DFT results

crystal  symmetry  theory  remark  result
InAl2SbAs2  No. 8  r2SCAN meta-GGA  -  hole effective mass mh* harmonically averaged over directions 0.188 m0
lithium cadmium chloride LiCdCl3  No. 221  r2SCAN meta-GGA  -  hole effective mass mh* harmonically averaged over directions 0.576 m0
Mg2PbSiPAs3  No. 1  DFT (PBEsol)  -  hole effective mass mh* harmonically averaged over directions 0.247 m0; polycrystalline shear modulus in the Voigt-Reuss-Hill approximation 22.88 GPa; Young's modulus (Voigt–Reuss–Hill average) 60.29 GPa; Poisson's ratio νH in the Hill approximation 0.317; polycrystalline P-wave velocity 4.400 km s⁻¹
lutetium scandium silver selenide Lu2Sc3AgSe8  No. 160  DFT (PBEsol)  -  hole effective mass mh* harmonically averaged over directions 0.644 m0; polycrystalline shear modulus in the Voigt-Reuss-Hill approximation 14.84 GPa; Young's modulus (Voigt–Reuss–Hill average) 41.29 GPa; C11 84.75 GPa; C12 50.77 GPa
RbCdAsF6  No. 149  DFT (PBEsol)  doubtful  hole effective mass mh* harmonically averaged over directions 6.097 m0
magnesium cadmium mercury sulfide MgCdHgS3  No. 156  DFT (PBEsol)  -  hole effective mass mh* harmonically averaged over directions 0.255 m0; polycrystalline shear modulus in the Voigt-Reuss-Hill approximation 16.92 GPa; Young's modulus (Voigt–Reuss–Hill average) 46.37 GPa; C11 89.32 GPa; C12 49.28 GPa
hafnium tin platinum selenide Hf2SnPtSe8  No. 156  EV93  -  hole effective mass mh* harmonically averaged over directions 1.265 m0
rubidium silver zinc selenide RbAgZnSe2  No. 67  r2SCAN meta-GGA  -  hole effective mass mh* harmonically averaged over directions 0.604 m0
Cs4Cd2Se3S  Cm  DFT (PBEsol)  doubtful  hole effective mass mh* harmonically averaged over directions 1.516 m0
rubidium barium arsenide RbBaAs  No. 194  r2SCAN meta-GGA  -  hole effective mass mh* harmonically averaged over directions 0.236 m0
Al4PAsSb2  R3m  r2SCAN meta-GGA  -  hole effective mass mh* harmonically averaged over directions 0.267 m0
AgCuAl2Te4  I-42m  GAM  -  hole effective mass mh* harmonically averaged over directions 0.209 m0; polycrystalline shear modulus in the Voigt-Reuss-Hill approximation 18.35 GPa; Young's modulus (Voigt–Reuss–Hill average) 47.21 GPa; C11 53.40 GPa; C12 30.63 GPa; C13 27.80 GPa
CsMgSbBr6  No. 149  r2SCAN meta-GGA  doubtful  hole effective mass mh* harmonically averaged over directions 7.511 m0
Cd2CuInS4  I-42m  HLE16  -  hole effective mass mh* harmonically averaged over directions 0.878 m0
Mg4SSe2Te  No. 25  TASK  doubtful  hole effective mass mh* harmonically averaged over directions 0.740 m0
CaAu2GeS2Se2  No. 5  DFT (PBEsol)  -  hole effective mass mh* harmonically averaged over directions 0.568 m0
lutetium scandium niobium oxide LuScNb2O8  No. 119  DFT-LDA  -  hole effective mass mh* harmonically averaged over directions 1.360 m0
Bi2P2Te4IBr3  No. 8  rVV10  -  hole effective mass mh* harmonically averaged over directions 0.936 m0; polycrystalline shear modulus in the Voigt-Reuss-Hill approximation 10.62 GPa; Young's modulus (Voigt–Reuss–Hill average) 27.73 GPa; largest normal-mode wavenumber at the simulation cell's Brillouin-zone center 268.8 cm-1; mixing enthalpy with respect to Pm BiPTe2I2 and Pm BiPTe2Br2 2.121 meV/atom; Poisson's ratio νH in the Hill approximation 0.306
InGe2NbO8  No. 119  DFT (PBEsol)  doubtful  hole effective mass mh* harmonically averaged over directions 2.771 m0
K2TeSe3  No. 9  DFT (PBEsol)  doubtful  hole effective mass mh* harmonically averaged over directions 1.616 m0
HgMg2S2Se  R3m  r2SCAN+D3(BJ)-ATM  -  hole effective mass mh* harmonically averaged over directions 0.363 m0
hafnium thorium chloride HfThCl8  No. 119  r2SCAN meta-GGA  -  hole effective mass mh* harmonically averaged over directions 1.105 m0; largest normal-mode wavenumber at the simulation cell's Brillouin-zone center 348.2 cm-1
LiGaSeS  No. 24  rSCAN  -  hole effective mass mh* harmonically averaged over directions 0.577 m0; mixing enthalpy with respect to I-42d LiGaS2 and I-42d LiGaSe2 5.390 meV/atom
AgAlCl3Br  No. 1  DFT-LDA  -  hole effective mass mh* harmonically averaged over directions 1.621 m0; polycrystalline shear modulus in the Voigt-Reuss-Hill approximation 5.19 GPa; Young's modulus (Voigt–Reuss–Hill average) 14.05 GPa; Poisson's ratio νH in the Hill approximation 0.353; polycrystalline P-wave velocity 2.569 km s⁻¹